DFT results

amorphous SiO2 surface bearing 4.1 OH groups per nm², reaction O-H* + SiMe3(NEt2) → O-SiMe3* + HNEt2 (first ligand exchange), surface cell area 1.45 nm² by ωB97M-V//r2SCAN+rVV10 with a CCSD(T) cluster correction (remark: not checked against measurements; one patch of a glass that a learned potential made; the reference surface relaxed to a lower form) -> adsorption energy before reaction (negative if bound) -1.03 eV, E_rxn (separated products vs. separated reactants) -1.00 eV, energy change from separated reactants to products still adsorbed on the surface -1.61 eV, E_des (product) 0.61 eV
N dangling bond (backed by two Si) near the interface of nitrided SiO2 on Si0.75Ge0.25(110) strained to Si, 0.3 Å into the amorphous SiO2 from interface 2, total charge 0, reaction: N• + H2 → N-H + H by RPBE (remark: one path at one site in one model; the released atom ends up bonded, not free; the reactants have a lower arrangement; not checked against measurements) -> forward activation energy 0.74 eV, energy of the final state relative to the initial state -0.97 eV
α-alumina, vacancy-nitrogen pair (V_Al–N_O), charge -3, spin 1/2, about C1 symmetry, nucleus: O with 3 Al at 1.76 to 1.85 Å, 2.7 Å from the atom with the most spin by DD-PBE0 on HSE06 geometries -> ¹⁷O isotropic hyperfine coupling constant -8.35 MHz, b(¹⁷O) in A∥ = a + 2b -2.65 MHz, ¹⁷O nuclear quadrupole coupling e²Qq/h 3.44 MHz, site spin magnetisation (Voronoi-cell integration) 0.014 electrons
clean Ru(0001), Hf(NO3)4 adsorbed on a full inhibitor layer of butanethiol (bound by BuSH → C4H9S* + ½ H2; 5.7 per nm²), less one molecule per cell,, 1.57 nm² surface unit cell by r2SCAN+rVV10 (remark: the adsorbed precursor is ionized, so this holds only at about one per cell) -> shortest distance from the molecule's O to an inhibitor's H 2.43 Å, vertical position of the precursor's Hf atom relative to the topmost non-hydrogen atom of the unperturbed layer, positive above 2.0 Å, adsorbate net charge from Bader analysis -0.49 e
single gas-phase pair of neutral Kr and Ag atoms, lowest electronic state found, unrestricted calculation by scalar-relativistic CCSD(T) (remark: unlike r2SCAN's) -> N↑ − N↓ at 0.5 Å separation 1
an extra Li atom in amorphous SiBCN with 8% H, charge +1, Fermi level at mid-gap, mean over cells' lowest sites by r2SCAN+rVV10 on r2SCAN geometries (remark: not checked against measurements; the glass is a bond-switching model; the guest binds to a flaw of the glass in some cells; the glass settled further in some cells) -> solution energy referenced to bulk Li -1.48 eV, solution energy relative to a free Li atom -3.10 eV
interstitial H in amorphous In-Zn oxide (In:Zn = 1:5), 150-atom sample no. 3, Fermi level at the conduction band minimum, against ½H2 by DD-PBE0 (remark: a learned potential made the glass; not checked against measurements) -> formation energy at the most stable site in charge state +1 -0.82 eV, minimum E_form over sites (q = -1, non-hydride structures omitted at q = -1) -0.10 eV
amorphous oxide with a metal composition of In:Ga:Zn = 10:1:1, In atom (bonded to 6 O; 2.24 Å from the defect) at an O vacancy (charge +2; the missing O was bonded to 3 In and 1 Zn; nearest metals Zn at 2.1 Å, In at 2.2 Å, In at 2.3 Å, In at 2.3 Å and Ga at 3.4 Å) by LAK on r2SCAN geometries (remark: such values missed their lab check, which had only other elements; a learned potential made the glass) -> ¹¹⁵In NQCC (C_Q) 224 MHz
alpha-ThSi2-type LaSi2 (I41/amd), (001) top surface, current in that plane and perpendicular to [100], single crystal with fully diffuse surfaces by r2SCAN + a Boltzmann size-effect model (remark: not checked against measurements; its bulk resistivity comes from a calculation that missed its lab check) -> thin-film resistivity at 295 K and 5 nm thickness 33.8 μΩ-cm, thin-film resistivity at 295 K and 10 nm thickness 28.1 μΩ-cm, thin-film resistivity at 295 K and 20 nm thickness 25.0 μΩ-cm
monoclinic gallium oxide, cobalt on the gallium site (Co_Ga), charge +1, spin 1/2, on the Ga site with 6 O at a mean 2.00 Å, about Cs symmetry, nucleus: O with 1 Co at 1.84 Å and 2 Ga at 1.88 Å, 1.84 Å from the atom with the most spin by HSE06 hybrid DFT -> smallest-magnitude principal value of the ¹⁷O hyperfine tensor 4.08 MHz, ¹⁷O principal hyperfine coupling constant (middle by magnitude) 12.6 MHz, ¹⁷O A-tensor eigenvalue of largest magnitude -42.5 MHz, A_iso^core(¹⁷O) 9.39 MHz
single Cu adatom on the Cu_0.75Al_0.25 surface alloy on Cu(111) (alloyed in the top layer only) by RPBE (remark: the same calculation in r2SCAN+rVV10 missed its lab check on metal adatoms; the added element's arrangement is assumed) -> energy of adsorption from the free atom (negative for stable adsorption) -2.342 eV
reduced-density amorphous InGaZnO4 (ρ = 4.75 g cm⁻³), O atom (bonded to 1 In and 2 Ga at 1.83 to 2.19 Å), defect-free quenched configuration #8 by r2SCAN with semicore states (remark: such values missed their lab check; a learned potential made the glass) -> ¹⁷O C_Q 5.31 MHz
monoclinic hafnium oxide, arsenic on the oxygen site (As_O), 4-fold Hf-coordinated O site, mean distance 2.20 Å, total magnetic moment 0 μB for q = +3 and 1 μB for q = +2, metastable configuration for q = +2 by r2SCAN meta-GGA (remark: it has rearranged away from the named sites; one charge is never the lowest (negative U); the host also self-traps holes; such values missed their lab check) -> emission FWHM at 0 K for hole capture in charge state +2 0.54 eV
4H-SiC (P63mc), F on C's site next to P on C's site, 4H polytype, charge 0, C1 symmetry by PBEsol at r2SCAN's lattice (remark: the structure may be metastable in r2SCAN) -> bond length r(F–Si) in the defect centre 1.628 Å
zinc blende AlN with Cr on 41.7% of the cation sites, stress-free, one quasi-random Al28Cr20N48 cell by r2SCAN+rVV10 (remark: an electronic state is unsure) -> average Bader charge of Al 2.49 e, average Bader charge of Cr 1.51 e, average Bader charge of N -2.08 e
gas-phase dissociative electron attachment e⁻ + Ir(CO)(NH3) → Ir(NH3)⁻ (as loosely held pieces) + CO by r2SCAN-D4//ωB97X-D3(BJ) (remark: not checked against measurements) -> thermochemical threshold at 0 K 3.01 eV
conversion of adsorbed Co(tmeda)Cl2 and adsorbed AlI2 to adsorbed Co(tmeda)Cl and adsorbed AlClI2 on the Al/Co termination of CoAl(110), tmeda: tetramethylethylenediamine by RPBE//rev-vdW-DF2 (remark: this method puts whole depositions too far uphill; may include the slab's own magnetism; a bond is so stretched that an adsorbate may be little more than its pieces; an adsorbate has partly split) -> ΔE_r (each adsorbed species calculated separately) -0.96 eV
reaction HfH3⁺(g) → HfH2(g) + H⁺(g) by ωB97M-V//ωB97X-D3(BJ) (remark: not checked against measurements; spin-contaminated) -> fragmentation energy at 0 K 9.29 eV
amorphous oxide with a metal composition of In:Ga:Zn = 5:1:6, O atom (bonded to 4 In; 3.07 Å from the defect) at interstitial H (charge -1; as a hydroxyl; nearest metals In at 2.2 Å, Zn at 2.4 Å, Zn at 2.5 Å, In at 2.5 Å and In at 2.9 Å) by r2SCAN meta-GGA (remark: such values missed their lab check; a learned potential made the glass; metals trap two of the electrons, and in HSE06 such forms are almost never as stable as charge +1; includes a lasting rearrangement of the glass) -> ¹⁷O C_Q 2.25 MHz, asymmetry parameter of the nuclear quadrupole interaction 0.25
gas-phase dissociative electron attachment e⁻ + c-C4H3F5 → C4H3F4⁻ (SMILES F[C]1CC(F)C1(F)F) + F, parent molecule: 1,1,2,2,3-pentafluorocyclobutane by ωB97M-V//ωB97X-D3(BJ) (remark: not checked against measurements) -> thermochemical threshold at 0 K 3.58 eV
gas-phase dissociation SeH(OEt) → Se(OEt) + H by CCSD(T)//ωB97X-D3(BJ) (remark: not checked against measurements) -> bond dissociation energy (BDE) at 0 K 2.98 eV
gallium nitride (GaN), germanium on the nitrogen site (Ge_N), net spin moment: 2 μB for charge +3, 3 μB for charge +2 by r2SCAN meta-GGA (remark: one charge is never the lowest (negative U); the same atoms are lower as another defect; the spin is unsure; a lower electronic state was found; one charge would lose its carrier to a band; such energies were too low in their lab check) -> E_em^vert (e⁻ capture, initial q = +3) 0.50 eV, vertical valence-band-to-defect transition energy, initial charge +3 1.86 eV
gaseous Ga(iPr-fmd), iPr-fmd: N,N'-diisopropylformamidinato by ωB97M-V//PBE0-D3(BJ) -> ground-state spin multiplicity 1
C at the Σ3 (110) twist grain boundary in bcc Mo, interstitial, 1.19 solute atoms per nm² by LAK + Landauer transport (remark: the same calculation in r2SCAN missed its lab check on pure metals' clean boundaries; may not be converged) -> increase in resistance-area product over the clean boundary 0.043 fΩ m², area-normalized resistance 0.835 fΩ m², mean electron reflection probability 48.1 %, Landauer conductance per unit area 0.5765 ×10¹⁵ S/m²
Pd2Si (P-62m), 0.2 at.% excess Si by r2SCAN + dilute-defect thermodynamics (remark: this method missed its lab check on diffusion in compounds; may not be converged with the cell's size; the crystal distorts easily, so it may depend on the cell) -> E_a = E_f + E_m for diffusion along [001] mediated by Pd antisite-vacancy pairs at 300 °C, effective value 4.62 eV
atomic F on the Pt(111) surface, the most weakly bound atom of an adsorbed layer of 10.6 F atoms/nm² (5 per cell), with the others left on the surface, most stable site by rev-vdW-DF2 -> max. host atom displacement (combined effect of all F in the cell) 0.09 Å, lattice distortion energy of the host per cell, induced by all F atoms together 0.20 eV
SiHF(ads) → SiH(ads) + F(ads) on Si-terminated IrSi(011) (axes b < a < c) by rev-vdW-DF2 (remark: not checked against measurements) -> ΔE_r (each adsorbed species calculated separately) 0.02 eV
amorphous oxide with a metal composition of In:Ga:Zn = 4:1:1, O atom (bonded to 1 In, 1 Ga and 2 Zn; 2.88 Å from the defect) at interstitial H (charge -1; as H on metal; nearest metals Zn at 1.7 Å, Ga at 1.7 Å, Zn at 2.3 Å, Zn at 2.7 Å and Ga at 3.1 Å) by LAK on r2SCAN geometries (remark: such values missed their lab check; a learned potential made the glass; usually not the lowest form at this charge) -> ¹⁷O C_Q 3.10 MHz
PH3 adsorbed on bare wurtzite ZnO(10-10), coverage 0.75 per nm², intact by r2SCAN+rVV10 -> shortest P_ads–Zn_surf bond distance 2.38 Å, largest change in phosphorus-hydrogen bond length on adsorption -0.015 Å
single gas-phase pair of neutral Te and Au atoms, lowest state found, E(AB) − E(A) − E(B) by scalar-relativistic Hartree-Fock (remark: not checked against measurements) -> E_int at R = 0.9 Å 543.1 eV, E_int at R = 1 Å 347.4 eV, E_int at R = 1.1 Å 223.0 eV, E_int at R = 1.2 Å 143.9 eV, E_int at R = 1.3 Å 93.09 eV, E_int at R = 1.4 Å 59.89 eV
[In(C3H4N2)(OH)(H2O)4]²⁺(aq), octahedral, singlet, ligand bound by 1 ring N, protonated at ring N; ligand, in any protonation state: pyrazole by ωB97M-V/SMD//B3LYP-D4 with no outer waters -> In partial atomic charge (IAO) 1.64 e, intrinsic atomic orbital charge on the pyrazole ligand 0.26 e, mean q_IAO per H₂O ligand 0.18 e, IAO charge on the hydroxide ligand -0.61 e, IAO charge on the most positive H 0.444 e
the reaction Co(Me-amd)2* → Co(CH3NC(CH3)NCH2)(Me-amd)* + H* on Co/Si-terminated CoSi(100), Me-amd: N,N'-dimethylacetamidinate by RPBE//rev-vdW-DF2 (remark: this method puts whole depositions too far uphill) -> ΔE_r (each adsorbed species calculated separately) 0.54 eV